Calculated properties

crystal	case	functional	remark	net W growth per cycle (300 °C) [atoms/nm²]	net W growth per cycle (400 °C) [atoms/nm²]
thermal ALD of W on W(110) from WH2Cp2, then N2O	doses: 10 Pa for 2 s then 100 Pa for 10 s, with 5 s purges	a mean-field microkinetic model on rev-vdW-DF2 (worse than guessing on published processes)	this model missed its lab check; the precursor already loosens a ligand as it lands; the model has no sink for the precursor's carbon, so any that stays limits growth; saturation is unsure, as dense layers rebuild the surface; self-limited growth	1.8	1.8